With LDA, we obtain for YScN2 (yttrium scandium nitride) [P4/mmm, No. 123] a ΔHf of -2.20 eV per atom.
Calculations on Re3MoO12 (rhenium molybdenum oxide) [P4/mmm, No. 123] with GGA-PBEsol (remark: doubtful) yield a ΔHf of -1.75 eV per atom.
With r²SCAN, we obtain for Fe3Ge [Pm-3m] (remark: doubtful: it includes the strain energy of another functional's geometry) a ΔHf of -0.07 eV per atom.
Calculations on LiCuHf4S8 [F-43m] with GGA-PBE yield a ΔHf of -1.44 eV per atom.